Relaxed structures from a DFT study of the etch step (*Ge)2GeBr2 + HCl(g) → (*Ge)GeBr2Cl + *GeH (HCl breaking the Ge-Ge back bond; once the site has reacted with 1 Br2) on Ge(100)-(2×1), with one Br on each dimer atom

They can include metastable forms, forms that only their symmetry keeps from distorting, and reference structures, such as a clean host or a free molecule. Many lattices were held, and may come from another functional. Learned potentials proposed many of the starting structures, and made any amorphous part.

A slab (10 Br, 1 Cl, 56 Ge and 17 H atoms), relaxed in r2SCAN+rVV10 with the first 32 atoms held:
84
Lattice="11.3135 0 0 0 11.3135 0 0 0 27.5" pbc="T T F"
H 3.68 0.85 6.01
H 9.33 0.85 6
H 4.81 1.98 6.01
H 10.47 1.98 6
H 0.85 3.67 6
H 6.51 3.68 6.01
H 1.98 4.81 6
H 7.64 4.81 6.01
H 3.67 6.5 6
H 9.33 6.51 6.01
H 4.81 7.64 6
H 10.46 7.64 6.01
H 0.85 9.33 6.01
H 6.5 9.33 6
H 1.98 10.46 6.01
H 7.64 10.47 6
Ge 2.83 0 6.94
Ge 8.49 0 6.94
Ge 0 2.83 6.94
Ge 5.66 2.83 6.94
Ge 2.83 5.66 6.94
Ge 8.49 5.66 6.94
Ge 0 8.49 6.94
Ge 5.66 8.49 6.94
Ge 1.41 1.41 8.35
Ge 7.07 1.41 8.35
Ge 4.24 4.24 8.35
Ge 9.9 4.24 8.35
Ge 1.41 7.07 8.35
Ge 7.07 7.07 8.35
Ge 4.24 9.9 8.35
Ge 9.9 9.9 8.35
Ge 8.477 8.482 9.748
Ge 5.663 0 9.75
Ge 11.289 0.022 9.763
Ge 2.8 2.842 9.784
Ge 8.506 2.814 9.761
Ge 0.028 5.637 9.785
Ge 5.631 5.668 9.761
Ge 2.846 8.464 9.758
Ge 4.234 1.407 11.135
Ge 7.071 4.243 11.107
Ge 9.908 7.076 11.132
Ge 1.413 9.901 11.091
Ge 4.232 7.056 11.247
Ge 7.071 9.898 11.175
Ge 9.905 1.432 11.251
Ge 1.417 4.24 11.304
Ge 2.779 0.007 12.504
Ge 5.717 2.78 12.502
Ge 8.428 5.704 12.501
Ge 0.049 8.479 12.5
Ge 5.611 8.558 12.628
Ge 8.526 11.24 12.63
Ge 11.246 2.868 12.774
Ge 2.894 5.62 12.773
Ge 7.165 7.234 13.947
Ge 6.981 1.255 13.959
Ge 4.09 9.898 14.027
Ge 10.049 9.899 14.022
Ge 1.48 1.418 14.061
Ge 4.471 4.15 14.084
Ge 9.676 4.34 14.09
Ge 1.342 7.065 14.061
Ge 5.065 0.411 15.28
Ge 3.399 2.315 15.318
Ge 10.733 6.184 15.329
Ge 9.064 8.088 15.288
Ge 2.222 8.952 15.342
Ge 0.601 10.845 15.343
Ge 8.152 2.806 15.39
Ge 5.997 5.681 15.376
Br 9.77 1.884 16.708
Br 4.378 6.601 16.69
Br 6.366 2.821 17.011
Br 7.781 5.673 16.996
Br 8.712 9.052 17.363
Br 5.374 10.763 17.38
Br 2.836 2.921 17.473
Br 11.311 5.559 17.474
Br 2.231 8.498 17.635
Br 0.598 11.292 17.637
H 4.856 1.119 19.367
Cl 4.994 1.738 20.485

A slab (10 Br, 1 Cl, 56 Ge and 17 H atoms), relaxed in r2SCAN+rVV10 with the first 32 atoms held:
84
Lattice="11.3135 0 0 0 11.3135 0 0 0 27.5" pbc="T T F"
H 3.68 0.85 6.01
H 9.33 0.85 6
H 4.81 1.98 6.01
H 10.47 1.98 6
H 0.85 3.67 6
H 6.51 3.68 6.01
H 1.98 4.81 6
H 7.64 4.81 6.01
H 3.67 6.5 6
H 9.33 6.51 6.01
H 4.81 7.64 6
H 10.46 7.64 6.01
H 0.85 9.33 6.01
H 6.5 9.33 6
H 1.98 10.46 6.01
H 7.64 10.47 6
Ge 2.83 0 6.94
Ge 8.49 0 6.94
Ge 0 2.83 6.94
Ge 5.66 2.83 6.94
Ge 2.83 5.66 6.94
Ge 8.49 5.66 6.94
Ge 0 8.49 6.94
Ge 5.66 8.49 6.94
Ge 1.41 1.41 8.35
Ge 7.07 1.41 8.35
Ge 4.24 4.24 8.35
Ge 9.9 4.24 8.35
Ge 1.41 7.07 8.35
Ge 7.07 7.07 8.35
Ge 4.24 9.9 8.35
Ge 9.9 9.9 8.35
Ge 5.663 -0.001 9.747
Ge 8.477 8.483 9.746
Ge 11.289 0.021 9.761
Ge 2.8 2.841 9.782
Ge 8.505 2.815 9.76
Ge 0.027 5.636 9.781
Ge 5.63 5.668 9.759
Ge 2.847 8.462 9.758
Ge 4.233 1.403 11.13
Ge 7.068 4.243 11.104
Ge 9.908 7.077 11.126
Ge 1.411 9.897 11.09
Ge 9.904 1.43 11.247
Ge 4.231 7.052 11.246
Ge 7.068 9.896 11.171
Ge 1.414 4.238 11.299
Ge 2.779 0.001 12.5
Ge 5.715 2.774 12.494
Ge 8.428 5.705 12.49
Ge 0.044 8.476 12.5
Ge 5.61 8.557 12.625
Ge 8.525 11.236 12.624
Ge 11.246 2.866 12.767
Ge 2.888 5.615 12.769
Ge 7.164 7.231 13.938
Ge 6.978 1.248 13.951
Ge 4.086 9.892 14.024
Ge 10.041 9.893 14.023
Ge 1.48 1.414 14.055
Ge 4.464 4.14 14.074
Ge 9.676 4.342 14.077
Ge 1.336 7.061 14.058
Ge 5.073 0.39 15.287
Ge 3.409 2.297 15.308
Ge 10.727 6.18 15.324
Ge 9.056 8.081 15.29
Ge 2.217 8.946 15.337
Ge 0.597 10.84 15.334
Ge 8.155 2.807 15.371
Ge 5.989 5.677 15.352
Br 4.364 6.627 16.64
Br 9.79 1.909 16.687
Br 6.373 2.783 17.003
Br 7.751 5.652 16.985
Br 8.721 9.022 17.377
Br 5.388 10.744 17.369
Br 2.799 2.923 17.459
Br 11.285 5.567 17.478
Br 2.222 8.491 17.63
Br 0.594 11.288 17.63
H 4.457 4.369 18.927
Cl 5.016 4.815 19.995

A slab (10 Br, 1 Cl, 56 Ge and 17 H atoms), relaxed in r2SCAN+rVV10 with the first 32 atoms held:
84
Lattice="11.3135 0 0 0 11.3135 0 0 0 27.5" pbc="T T F"
H 3.68 0.85 6.01
H 9.33 0.85 6
H 4.81 1.98 6.01
H 10.47 1.98 6
H 0.85 3.67 6
H 6.51 3.68 6.01
H 1.98 4.81 6
H 7.64 4.81 6.01
H 3.67 6.5 6
H 9.33 6.51 6.01
H 4.81 7.64 6
H 10.46 7.64 6.01
H 0.85 9.33 6.01
H 6.5 9.33 6
H 1.98 10.46 6.01
H 7.64 10.47 6
Ge 2.83 0 6.94
Ge 8.49 0 6.94
Ge 0 2.83 6.94
Ge 5.66 2.83 6.94
Ge 2.83 5.66 6.94
Ge 8.49 5.66 6.94
Ge 0 8.49 6.94
Ge 5.66 8.49 6.94
Ge 1.41 1.41 8.35
Ge 7.07 1.41 8.35
Ge 4.24 4.24 8.35
Ge 9.9 4.24 8.35
Ge 1.41 7.07 8.35
Ge 7.07 7.07 8.35
Ge 4.24 9.9 8.35
Ge 9.9 9.9 8.35
Ge 2.869 8.459 9.748
Ge 8.472 8.484 9.749
Ge 11.298 0.024 9.764
Ge 2.815 2.839 9.77
Ge 8.502 2.813 9.75
Ge 11.312 5.63 9.767
Ge 5.631 5.682 9.772
Ge 5.656 11.301 9.783
Ge 7.042 4.204 11.102
Ge 9.88 7.068 11.133
Ge 1.457 9.913 11.069
Ge 9.896 1.438 11.238
Ge 4.265 1.454 11.162
Ge 1.407 4.247 11.234
Ge 7.06 9.84 11.22
Ge 4.199 7.042 11.272
Ge 0.078 8.47 12.426
Ge 2.81 0.036 12.498
Ge 8.423 5.618 12.507
Ge 5.628 2.916 12.591
Ge 8.488 11.267 12.602
Ge 0.008 2.844 12.72
Ge 2.853 5.557 12.729
Ge 5.612 8.475 12.737
Ge 7.006 1.352 13.944
Ge 10.081 9.914 13.866
Ge 9.9 4.438 14.035
Ge 1.402 7.124 14.005
Ge 4.2 10.016 14.03
Ge 1.505 1.423 14.09
Ge 7.161 7.036 14.07
Ge 4.564 4.52 14.185
Ge 3.419 2.522 15.178
Ge 8.484 2.836 15.192
Ge 9.043 8.165 15.153
Ge 2.347 9.039 15.239
Ge 5.088 0.614 15.302
Ge 0.561 10.776 15.288
Ge 10.83 6.332 15.366
Ge 6.607 6.09 16.482
Br 6.671 3.589 16.656
Br 7.818 9.387 16.733
Br 9.881 2.106 16.857
Br 2.651 2.719 17.401
Br 0.378 5.788 17.437
Br 4.532 6.091 17.469
Br 2.971 8.984 17.464
Br 11.241 10.55 17.521
Br 5.57 0.353 17.565
Br 8.162 6.256 18.218
H 4.475 2.975 19.153
Cl 5.318 3.236 20.093

A slab (10 Br, 1 Cl, 56 Ge and 17 H atoms), relaxed in r2SCAN+rVV10 with the first 32 atoms held:
84
Lattice="11.3135 0 0 0 11.3135 0 0 0 27.5" pbc="T T F"
H 3.68 0.85 6.01
H 9.33 0.85 6
H 4.81 1.98 6.01
H 10.47 1.98 6
H 0.85 3.67 6
H 6.51 3.68 6.01
H 1.98 4.81 6
H 7.64 4.81 6.01
H 3.67 6.5 6
H 9.33 6.51 6.01
H 4.81 7.64 6
H 10.46 7.64 6.01
H 0.85 9.33 6.01
H 6.5 9.33 6
H 1.98 10.46 6.01
H 7.64 10.47 6
Ge 2.83 0 6.94
Ge 8.49 0 6.94
Ge 0 2.83 6.94
Ge 5.66 2.83 6.94
Ge 2.83 5.66 6.94
Ge 8.49 5.66 6.94
Ge 0 8.49 6.94
Ge 5.66 8.49 6.94
Ge 1.41 1.41 8.35
Ge 7.07 1.41 8.35
Ge 4.24 4.24 8.35
Ge 9.9 4.24 8.35
Ge 1.41 7.07 8.35
Ge 7.07 7.07 8.35
Ge 4.24 9.9 8.35
Ge 9.9 9.9 8.35
Ge 8.528 2.784 9.748
Ge 11.296 0.014 9.762
Ge 2.816 2.841 9.755
Ge 0.006 5.637 9.791
Ge 5.625 5.686 9.756
Ge 2.824 8.487 9.753
Ge 8.466 8.492 9.752
Ge 5.672 11.304 9.79
Ge 7.089 4.225 11.038
Ge 4.245 1.452 11.144
Ge 9.858 7.066 11.144
Ge 1.402 9.912 11.13
Ge 1.436 4.216 11.246
Ge 4.212 7.104 11.22
Ge 7.095 9.874 11.242
Ge 9.921 1.395 11.259
Ge 2.818 0.036 12.51
Ge 5.692 2.915 12.503
Ge 8.4 5.62 12.509
Ge 11.283 8.487 12.507
Ge 0.045 2.795 12.716
Ge 2.856 5.645 12.683
Ge 5.668 8.46 12.687
Ge 8.521 11.262 12.706
Ge 7.01 1.43 13.944
Ge 9.87 4.298 13.962
Ge 4.61 4.524 14.043
Ge 6.786 6.703 14.044
Ge 1.335 7.086 13.985
Ge 4.222 9.982 13.981
Ge 1.543 1.396 14.128
Ge 9.923 9.768 14.117
Ge 2.411 8.901 15.194
Ge 5.165 0.552 15.275
Ge 3.536 2.512 15.258
Ge 8.377 2.913 15.287
Ge 10.76 6.145 15.284
Ge 8.808 7.786 15.252
Ge 0.637 10.677 15.388
Br 9.649 1.641 16.728
Br 7.014 4.208 16.673
Br 3.146 8.122 17.244
Br 5.73 11.309 17.433
Br 2.894 2.841 17.477
Br 11.226 5.552 17.461
Br 8.532 8.518 17.456
Br 0.567 10.79 17.706
Ge 6.245 6.923 18.755
H 3.588 4.802 18.867
Cl 3.793 5.595 19.867
Br 7.753 5.687 20.096
Br 5.808 8.762 20.188

A slab (10 Br, 1 Cl, 56 Ge and 17 H atoms), relaxed in r2SCAN+rVV10 with the first 32 atoms held:
84
Lattice="11.3135 0 0 0 11.3135 0 0 0 27.5" pbc="T T F"
H 3.68 0.85 6.01
H 9.33 0.85 6
H 4.81 1.98 6.01
H 10.47 1.98 6
H 0.85 3.67 6
H 6.51 3.68 6.01
H 1.98 4.81 6
H 7.64 4.81 6.01
H 3.67 6.5 6
H 9.33 6.51 6.01
H 4.81 7.64 6
H 10.46 7.64 6.01
H 0.85 9.33 6.01
H 6.5 9.33 6
H 1.98 10.46 6.01
H 7.64 10.47 6
Ge 2.83 0 6.94
Ge 8.49 0 6.94
Ge 0 2.83 6.94
Ge 5.66 2.83 6.94
Ge 2.83 5.66 6.94
Ge 8.49 5.66 6.94
Ge 0 8.49 6.94
Ge 5.66 8.49 6.94
Ge 1.41 1.41 8.35
Ge 7.07 1.41 8.35
Ge 4.24 4.24 8.35
Ge 9.9 4.24 8.35
Ge 1.41 7.07 8.35
Ge 7.07 7.07 8.35
Ge 4.24 9.9 8.35
Ge 9.9 9.9 8.35
Ge 2.803 2.839 9.746
Ge 11.304 0.01 9.767
Ge 8.511 2.817 9.76
Ge 5.63 5.697 9.765
Ge 11.285 5.66 9.78
Ge 2.861 8.475 9.762
Ge 8.467 8.48 9.765
Ge 5.685 11.265 9.76
Ge 4.216 1.363 11.065
Ge 7.066 4.258 11.091
Ge 1.434 9.896 11.114
Ge 9.898 1.407 11.236
Ge 1.396 4.251 11.196
Ge 9.847 7.079 11.196
Ge 4.272 7.118 11.277
Ge 7.074 9.841 11.254
Ge 5.64 2.793 12.37
Ge 0.032 8.497 12.512
Ge 2.852 11.291 12.522
Ge 8.387 5.649 12.607
Ge 2.804 5.672 12.61
Ge 0.02 2.827 12.663
Ge 8.509 11.248 12.659
Ge 5.674 8.515 12.843
Ge 4.342 4.244 13.809
Ge 6.963 1.391 13.861
Ge 1.54 1.431 14.007
Ge 9.902 4.333 13.98
Ge 1.413 7.126 14.024
Ge 10.082 9.942 14.054
Ge 4.206 10.013 14.182
H 5.47 5.173 14.287
Ge 7.199 7.108 14.273
Ge 8.366 2.855 15.139
Ge 3.387 2.5 15.214
Ge 5.111 0.705 15.324
Ge 10.865 6.16 15.289
Ge 9.233 8.066 15.328
Ge 2.295 8.995 15.343
Ge 0.664 10.886 15.348
Br 6.786 3.841 16.534
Cl 4.098 5.928 16.512
Ge 6.111 6.721 16.532
Br 9.484 1.546 16.649
Br 5.817 9.012 16.801
Br 2.74 3.033 17.357
Br 11.164 5.412 17.449
Br 9.311 8.781 17.527
Br 0.725 0.05 17.628
Br 5.596 0.709 17.6
Br 2.338 8.412 17.578
Br 6.882 6.31 18.686

A slab (10 Br, 1 Cl, 56 Ge and 17 H atoms), relaxed in r2SCAN+rVV10 with the first 32 atoms held:
84
Lattice="11.3135 0 0 0 11.3135 0 0 0 27.5" pbc="T T F"
H 3.68 0.85 6.01
H 9.33 0.85 6
H 4.81 1.98 6.01
H 10.47 1.98 6
H 0.85 3.67 6
H 6.51 3.68 6.01
H 1.98 4.81 6
H 7.64 4.81 6.01
H 3.67 6.5 6
H 9.33 6.51 6.01
H 4.81 7.64 6
H 10.46 7.64 6.01
H 0.85 9.33 6.01
H 6.5 9.33 6
H 1.98 10.46 6.01
H 7.64 10.47 6
Ge 2.83 0 6.94
Ge 8.49 0 6.94
Ge 0 2.83 6.94
Ge 5.66 2.83 6.94
Ge 2.83 5.66 6.94
Ge 8.49 5.66 6.94
Ge 0 8.49 6.94
Ge 5.66 8.49 6.94
Ge 1.41 1.41 8.35
Ge 7.07 1.41 8.35
Ge 4.24 4.24 8.35
Ge 9.9 4.24 8.35
Ge 1.41 7.07 8.35
Ge 7.07 7.07 8.35
Ge 4.24 9.9 8.35
Ge 9.9 9.9 8.35
Ge 5.654 0.003 9.747
Ge 8.515 2.799 9.749
Ge 11.289 0.022 9.77
Ge 2.834 2.835 9.79
Ge 0.02 5.628 9.751
Ge 5.624 5.673 9.764
Ge 2.832 8.475 9.759
Ge 8.47 8.495 9.764
Ge 7.068 4.216 11.076
Ge 9.906 7.045 11.103
Ge 1.413 9.911 11.115
Ge 4.272 1.405 11.179
Ge 1.403 4.238 11.242
Ge 4.211 7.071 11.241
Ge 7.046 9.923 11.189
Ge 9.908 1.437 11.261
Ge 2.78 0.03 12.538
Ge 8.455 5.623 12.457
Ge 0.02 8.449 12.473
Ge 5.783 2.787 12.558
Ge 5.592 8.564 12.632
Ge 11.3 2.873 12.745
Ge 2.797 5.656 12.711
Ge 8.459 11.308 12.653
Ge 7.145 7.136 13.83
Ge 4.295 4.119 13.948
Ge 9.942 9.845 13.921
Ge 1.434 1.401 14.126
Ge 9.801 4.359 14.078
Ge 1.348 7.144 14.097
Ge 4.139 9.974 14.054
Ge 7.135 1.414 14.174
Ge 5.748 5.663 15.125
Ge 8.937 8.035 15.208
Ge 5.147 0.482 15.336
Ge 3.402 2.304 15.323
Ge 10.719 6.276 15.325
Ge 0.435 10.769 15.252
Ge 2.244 9.061 15.357
Ge 8.739 2.738 15.661
Br 11.076 2.721 16.442
Br 4.426 6.819 16.593
Br 7.211 4.715 16.744
Br 8.032 8.474 17.285
Br 10.902 10.802 17.407
Br 3.108 3.025 17.499
Br 5.265 11.057 17.515
Br 11.131 6.047 17.583
Br 8.082 1.76 17.735
Br 2.372 8.868 17.676
H 8.327 10.749 19.141
Cl 8.054 10.429 20.354

A slab (10 Br, 1 Cl, 56 Ge and 17 H atoms), relaxed in r2SCAN+rVV10 with the first 32 atoms held:
84
Lattice="11.3135 0 0 0 11.3135 0 0 0 27.5" pbc="T T F"
H 3.68 0.85 6.01
H 9.33 0.85 6
H 4.81 1.98 6.01
H 10.47 1.98 6
H 0.85 3.67 6
H 6.51 3.68 6.01
H 1.98 4.81 6
H 7.64 4.81 6.01
H 3.67 6.5 6
H 9.33 6.51 6.01
H 4.81 7.64 6
H 10.46 7.64 6.01
H 0.85 9.33 6.01
H 6.5 9.33 6
H 1.98 10.46 6.01
H 7.64 10.47 6
Ge 2.83 0 6.94
Ge 8.49 0 6.94
Ge 0 2.83 6.94
Ge 5.66 2.83 6.94
Ge 2.83 5.66 6.94
Ge 8.49 5.66 6.94
Ge 0 8.49 6.94
Ge 5.66 8.49 6.94
Ge 1.41 1.41 8.35
Ge 7.07 1.41 8.35
Ge 4.24 4.24 8.35
Ge 9.9 4.24 8.35
Ge 1.41 7.07 8.35
Ge 7.07 7.07 8.35
Ge 4.24 9.9 8.35
Ge 9.9 9.9 8.35
Ge 5.654 0.002 9.748
Ge 8.515 2.799 9.75
Ge 11.287 0.023 9.769
Ge 2.833 2.834 9.789
Ge 0.022 5.627 9.752
Ge 5.625 5.672 9.764
Ge 2.833 8.474 9.76
Ge 8.469 8.495 9.763
Ge 7.069 4.218 11.079
Ge 9.906 7.045 11.101
Ge 1.413 9.912 11.113
Ge 4.271 1.404 11.177
Ge 1.405 4.237 11.245
Ge 4.213 7.07 11.241
Ge 7.047 9.921 11.192
Ge 9.909 1.438 11.263
Ge 2.779 0.03 12.537
Ge 8.459 5.624 12.46
Ge 0.02 8.45 12.471
Ge 5.782 2.785 12.556
Ge 5.593 8.56 12.637
Ge 11.3 2.876 12.748
Ge 2.802 5.654 12.713
Ge 8.457 11.31 12.655
Ge 7.147 7.131 13.839
Ge 9.948 9.852 13.92
Ge 4.301 4.12 13.953
Ge 1.434 1.403 14.125
Ge 9.796 4.354 14.085
Ge 1.349 7.144 14.093
Ge 4.136 9.972 14.052
Ge 7.135 1.42 14.174
Ge 5.764 5.651 15.143
Ge 8.945 8.04 15.205
Ge 5.143 0.482 15.33
Ge 3.402 2.305 15.322
Ge 10.721 6.275 15.321
Ge 0.441 10.772 15.256
Ge 2.243 9.057 15.356
Ge 8.729 2.735 15.678
Br 11.07 2.737 16.451
Br 4.443 6.823 16.597
Br 7.218 4.706 16.778
Br 8.042 8.533 17.283
Br 10.916 10.82 17.406
Br 3.111 3.02 17.501
Br 5.225 11.036 17.506
Br 11.129 6.052 17.585
Br 8.069 1.678 17.692
Br 2.368 8.843 17.674
H 8.664 6.675 19.144
Cl 8.277 6.01 20.174

A slab (10 Br, 1 Cl, 56 Ge and 17 H atoms), relaxed in r2SCAN+rVV10 with the first 32 atoms held:
84
Lattice="11.3135 0 0 0 11.3135 0 0 0 27.5" pbc="T T F"
H 3.68 0.85 6.01
H 9.33 0.85 6
H 4.81 1.98 6.01
H 10.47 1.98 6
H 0.85 3.67 6
H 6.51 3.68 6.01
H 1.98 4.81 6
H 7.64 4.81 6.01
H 3.67 6.5 6
H 9.33 6.51 6.01
H 4.81 7.64 6
H 10.46 7.64 6.01
H 0.85 9.33 6.01
H 6.5 9.33 6
H 1.98 10.46 6.01
H 7.64 10.47 6
Ge 2.83 0 6.94
Ge 8.49 0 6.94
Ge 0 2.83 6.94
Ge 5.66 2.83 6.94
Ge 2.83 5.66 6.94
Ge 8.49 5.66 6.94
Ge 0 8.49 6.94
Ge 5.66 8.49 6.94
Ge 1.41 1.41 8.35
Ge 7.07 1.41 8.35
Ge 4.24 4.24 8.35
Ge 9.9 4.24 8.35
Ge 1.41 7.07 8.35
Ge 7.07 7.07 8.35
Ge 4.24 9.9 8.35
Ge 9.9 9.9 8.35
Ge 5.655 0.001 9.747
Ge 8.515 2.8 9.75
Ge 11.288 0.023 9.769
Ge 2.832 2.835 9.79
Ge 0.02 5.627 9.752
Ge 5.624 5.673 9.765
Ge 2.832 8.476 9.759
Ge 8.469 8.494 9.764
Ge 7.07 4.22 11.079
Ge 9.904 7.043 11.104
Ge 1.411 9.911 11.115
Ge 4.271 1.404 11.175
Ge 1.403 4.239 11.245
Ge 4.211 7.072 11.241
Ge 7.047 9.921 11.191
Ge 9.909 1.438 11.262
Ge 2.778 0.032 12.535
Ge 8.454 5.627 12.466
Ge 0.018 8.448 12.472
Ge 5.788 2.781 12.553
Ge 5.59 8.564 12.635
Ge 11.297 2.878 12.749
Ge 2.8 5.657 12.713
Ge 8.46 11.306 12.652
Ge 7.149 7.146 13.843
Ge 4.304 4.117 13.943
Ge 9.946 9.847 13.92
Ge 1.435 1.406 14.123
Ge 9.797 4.36 14.09
Ge 1.347 7.145 14.095
Ge 4.138 9.978 14.052
Ge 7.143 1.415 14.172
Ge 5.765 5.649 15.129
Ge 8.942 8.047 15.222
Ge 0.439 10.774 15.249
Ge 5.15 0.487 15.327
Ge 3.406 2.306 15.318
Ge 10.719 6.281 15.33
Ge 2.243 9.065 15.35
Ge 8.744 2.727 15.674
Br 11.083 2.731 16.45
Br 4.372 6.773 16.571
Br 7.209 4.72 16.771
Br 8.036 8.503 17.295
Br 10.9 10.803 17.394
Br 3.12 3.027 17.497
Br 5.247 11.055 17.507
Br 11.144 6.051 17.587
Br 8.084 1.713 17.706
Br 2.384 8.877 17.673
H 5.204 8.163 18.764
Cl 5.487 8.438 19.985

A slab (10 Br, 1 Cl, 56 Ge and 17 H atoms), relaxed in r2SCAN+rVV10 with the first 32 atoms held:
84
Lattice="11.3135 0 0 0 11.3135 0 0 0 27.5" pbc="T T F"
H 3.68 0.85 6.01
H 9.33 0.85 6
H 4.81 1.98 6.01
H 10.47 1.98 6
H 0.85 3.67 6
H 6.51 3.68 6.01
H 1.98 4.81 6
H 7.64 4.81 6.01
H 3.67 6.5 6
H 9.33 6.51 6.01
H 4.81 7.64 6
H 10.46 7.64 6.01
H 0.85 9.33 6.01
H 6.5 9.33 6
H 1.98 10.46 6.01
H 7.64 10.47 6
Ge 2.83 0 6.94
Ge 8.49 0 6.94
Ge 0 2.83 6.94
Ge 5.66 2.83 6.94
Ge 2.83 5.66 6.94
Ge 8.49 5.66 6.94
Ge 0 8.49 6.94
Ge 5.66 8.49 6.94
Ge 1.41 1.41 8.35
Ge 7.07 1.41 8.35
Ge 4.24 4.24 8.35
Ge 9.9 4.24 8.35
Ge 1.41 7.07 8.35
Ge 7.07 7.07 8.35
Ge 4.24 9.9 8.35
Ge 9.9 9.9 8.35
Ge 8.47 8.508 9.739
Ge 5.652 0.02 9.785
Ge 11.298 0.009 9.765
Ge 2.826 2.843 9.77
Ge 8.492 2.8 9.76
Ge 0.052 5.619 9.754
Ge 5.608 5.682 9.76
Ge 2.831 8.455 9.765
Ge 9.968 7.108 11.041
Ge 7.055 4.253 11.08
Ge 1.418 9.891 11.12
Ge 9.904 1.412 11.238
Ge 4.238 1.469 11.198
Ge 7.053 9.893 11.201
Ge 1.456 4.228 11.266
Ge 4.183 7.035 11.272
Ge 8.526 5.697 12.325
Ge 0.024 8.462 12.521
Ge 2.811 11.298 12.523
Ge 5.671 2.935 12.603
Ge 5.625 8.483 12.623
Ge 8.484 11.276 12.648
Ge 0.042 2.802 12.687
Ge 2.792 5.633 12.839
Ge 9.879 4.376 13.844
Ge 7.084 6.951 13.802
Ge 6.99 1.4 13.953
Ge 9.882 9.774 14.007
Ge 4.173 9.897 14.023
Ge 1.378 1.246 14.087
Ge 1.298 7.105 14.182
Ge 4.216 4.127 14.274
H 6.258 5.746 14.296
Ge 8.428 2.957 15.127
Ge 8.812 7.926 15.213
Ge 5.169 0.44 15.268
Ge 3.283 2.091 15.345
Ge 10.594 6.2 15.307
Ge 2.309 9.015 15.358
Ge 0.426 10.651 15.352
Cl 5.29 7.368 16.236
Br 9.868 1.874 16.547
Ge 4.559 5.335 16.505
Br 7.291 4.236 16.704
Br 2.245 5.488 16.745
Br 5.951 0.09 17.407
Br 8.263 8.504 17.37
Br 2.722 2.081 17.591
Br 10.52 5.616 17.557
Br 2.844 8.94 17.609
Br 11.252 10.624 17.632
Br 4.975 4.996 18.778

A slab (10 Br, 1 Cl, 56 Ge and 17 H atoms), relaxed in r2SCAN+rVV10 with the first 32 atoms held:
84
Lattice="11.3135 0 0 0 11.3135 0 0 0 27.5" pbc="T T F"
H 3.68 0.85 6.01
H 9.33 0.85 6
H 4.81 1.98 6.01
H 10.47 1.98 6
H 0.85 3.67 6
H 6.51 3.68 6.01
H 1.98 4.81 6
H 7.64 4.81 6.01
H 3.67 6.5 6
H 9.33 6.51 6.01
H 4.81 7.64 6
H 10.46 7.64 6.01
H 0.85 9.33 6.01
H 6.5 9.33 6
H 1.98 10.46 6.01
H 7.64 10.47 6
Ge 2.83 0 6.94
Ge 8.49 0 6.94
Ge 0 2.83 6.94
Ge 5.66 2.83 6.94
Ge 2.83 5.66 6.94
Ge 8.49 5.66 6.94
Ge 0 8.49 6.94
Ge 5.66 8.49 6.94
Ge 1.41 1.41 8.35
Ge 7.07 1.41 8.35
Ge 4.24 4.24 8.35
Ge 9.9 4.24 8.35
Ge 1.41 7.07 8.35
Ge 7.07 7.07 8.35
Ge 4.24 9.9 8.35
Ge 9.9 9.9 8.35
Ge 8.472 8.507 9.746
Ge 5.651 0.024 9.78
Ge 11.3 0.006 9.767
Ge 2.83 2.843 9.765
Ge 8.492 2.799 9.76
Ge 0.045 5.624 9.758
Ge 5.614 5.679 9.764
Ge 2.838 8.446 9.762
Ge 7.057 4.248 11.091
Ge 9.952 7.096 11.063
Ge 1.418 9.877 11.112
Ge 9.904 1.415 11.238
Ge 4.236 1.466 11.194
Ge 7.061 9.913 11.196
Ge 1.471 4.24 11.253
Ge 4.194 7.037 11.276
Ge 8.521 5.675 12.368
Ge 0.023 8.46 12.523
Ge 2.813 11.285 12.509
Ge 5.664 2.928 12.604
Ge 5.64 8.504 12.61
Ge 0.062 2.806 12.659
Ge 8.484 11.29 12.662
Ge 2.8 5.636 12.844
Ge 7.072 6.972 13.811
Ge 9.922 4.354 13.863
Ge 6.979 1.411 13.976
Ge 9.883 9.773 14.005
Ge 4.186 9.9 14.017
Ge 1.372 1.236 14.053
Ge 1.302 7.106 14.183
Ge 4.212 4.117 14.276
H 6.151 5.842 14.298
Ge 8.457 2.947 15.137
Ge 8.814 7.931 15.217
Ge 5.152 0.448 15.284
Ge 3.252 2.082 15.323
Ge 10.608 6.207 15.326
Ge 2.321 9.018 15.338
Ge 0.43 10.649 15.342
Br 7.464 4.509 16.546
Ge 4.59 5.208 16.538
Cl 5.381 7.221 16.51
Br 9.763 1.817 16.641
Br 2.298 5.497 16.797
Br 5.904 0.143 17.441
Br 8.282 8.574 17.361
Br 2.543 2.005 17.526
Br 10.597 5.707 17.598
Br 2.903 8.982 17.573
Br 11.267 10.584 17.623
Br 4.995 4.456 18.701
